DFT results

Task: estimate the rev-vdW-DF2 result for subsurface interstitial H under the Ru(10-11) surface (the most weakly bound atom of an adsorbed layer of 15.1 H atoms/nm² (10 per cell), with the others left on the surface, most stable site up to 2.15 Å deep) (remark: this method missed its lab check on pure metals).
Answer: energy with respect to surface-adsorbed H 0.86 eV

Q: What does r2SCAN give for 4H-SiC (space group P6₃mc) in which Cd replaces 6.25% of the Si atoms (3.0×10²¹ cm⁻³) (periodic neutral impurity centers of 3m symmetry, hexagonal site with a first shell of 4 C, pristine r2SCAN lattice vectors, non-SOC calculation) (remark: not checked against measurements; another form is close in energy, and other methods may prefer it; the conduction band edge is ill-defined)?
A: The shift on doping of the fourth-lowest level into which the conduction band edge splits (minority spin) is 0.780 eV and the spectral weight of the fourth-lowest level into which the conduction band edge splits (minority spin) is 9 %.

Task: estimate the HSE06 result for interstitial C near the interface of amorphous HfO2 on amorphous InGaZn4O7 (1.1 Å into the amorphous InGaZn4O7 from interface 2, bonded to 3 O at charge +4, bonded to 1 In + 2 O at charge 0) (remark: one site in one model; its depth differs with its charge).
Answer: total spin magnetization in charge state +4 0.00 μB, nearest-neighbour distance of the C atom (C–O), q = +4 1.224 Å and q_IAO(C), charge state +4 0.75 e

Q: What does r²SCAN+rVV10//rev-vdW-DF2 give for IrCl(CO)3 adsorbed on Si-terminated IrSi(011) (axes b < a < c) precovered with 7.6 CH3 per nm² (surface cell area 1.57 nm²) (remark: the same calculation in rev-vdW-DF2 missed its lab check on clean surfaces; an adsorbed state may be short-lived)?
A: The adsorption energy ΔE_ads (exothermic negative) is -0.58 eV.

Task: estimate the HSE06 result for Mn_Hf in hafnon (hafnium silicate) (charge -2, spin 5/2, about D2d symmetry, nucleus: O with 1 Si at 1.60 Å, 1 Hf at 2.15 Å and 1 Mn at 2.17 Å, 2.17 Å from the atom with the most spin, mean of 4 alike).
Answer: site-projected net spin of p character (PAW sphere) 0.013 electrons

Q: What does LAK on r²SCAN geometries give for an H atom (of a hydroxyl; nearest O at 0.985 and 1.96 Å; its O has Ga at 1.88 Å (which has 4 O), Zn at 2.03 Å (4 O)) at interstitial H (charge -1; as a hydroxyl; nearest metals Zn at 2.2 Å, Zn at 2.4 Å, Ga at 2.4 Å, Zn at 2.7 Å and Zn at 2.8 Å) in amorphous In-Ga-Zn-O (In:Ga:Zn = 1:3:6) (remark: such values missed their lab check, which had only other elements; a learned potential made the glass; metals trap two of the electrons, and in HSE06 such forms are almost never as stable as charge +1; includes a lasting rearrangement of the glass)?
A: The ²H C_Q is 0.233 MHz and the EFG asymmetry parameter η is 0.01.

Task: estimate the r2SCAN result for the (Sn_Hf + Cu_i) complex in monoclinic hafnia [P21/c] (charge -1, atom: Sn with 6 O at 2.09 to 2.68 Å and 1 Cu at 2.42 Å, part of the defect).
Answer: net Bader charge on Sn in the ground state 1.61 e

Task: estimate the r2SCAN result for sodium-doped HfO2, monoclinic P21/c polymorph, 6.25% cation-site substitution, 4.69% of O sites vacant as compensation (σ = 0, single SQS configuration, Hf30Na2O61) (remark: not checked against measurements).
Answer: E − E_Pca2_1 -49.5 meV per formula unit